DFT results

Q: What does GW (G0W0 from HSE06) give for orthorhombic WScN3 (Ama2)?
A: The computed E_g is 2.3 eV.

Q: What does r²SCAN+rVV10 give for tetragonal Zn4HgSSe4 (I-4m2)?
A: The CBM effective mass is 0.11 mₑ.

Q: What does BEEF-vdW give for rhombohedral RuPbF6 (R-3)?
A: The magnetic moment per atom is 0.2 Bohr magnetons per atom.

Q: What does DFT (PBEsol) give for tetragonal RhRuBaP2 (I-4m2)?
A: The K_0 is 101 GPa.

Task: estimate the HSE06 hybrid DFT result for monoclinic PbSnBa2O6 (C2/m) (remark: doubtful).
Answer: hole effective mass (harmonic mean over directions) 0.619 mₑ

Q: What does DFT (PBEsol) give for cubic SnHf3 (Pm-3m)?
A: The atomic volume is 21 Å^3/atom.

Task: estimate the r²SCAN+D3(BJ)-ATM result for tetragonal V2ScLuO8 (I-4m2).
Answer: atomic volume 12 Å^3/atom

Q: What does PBEsol+D3(BJ) give for tetragonal Al2InP2As (I-4m2)?
A: The atomic volume is 22 Å^3/atom.